Simulation summary

When the (100) face of tetragonal NaAu$_{4}$F$_{5}$ (space group No. 87) is calculated with r2SCAN+rVV10 (remark: perhaps lowered by a distortion), the surface energy is 0.3 J/m².

When the (102) surface of Y3Au4Zn2 (space group Amm2) is calculated with r²SCAN, the surface energy is 1.1 J/m².

We ran r²SCAN on the (111) face of cubic ZrWTc$_{2}$ (space group No. 225) and found that its surface energy is 3.0 J/m².

We ran r²SCAN on the (10-10) surface of Ti3Al (space group P63/mmc) and found that its surface energy is 2.2 J/m².

When the (100) surface of rock-salt LaSb (space group Fm-3m) is calculated with r2SCAN+rVV10, the surface energy is 0.7 J/m².

When the (11-1) surface of Be2Si2As3P (space group C2) is calculated with r²SCAN, the surface energy is 1.0 J/m².

When the (001) face of monoclinic Ag$_{2}$HgSiTeS$_{3}$ (space group No. 8) is calculated with r2SCAN+rVV10 (remark: may be polar), the surface energy is 0.9 J/m².

We ran r²SCAN on the (11-24) face of hexagonal NaAlPH (space group No. 186) and found that its surface energy is 0.8 J/m².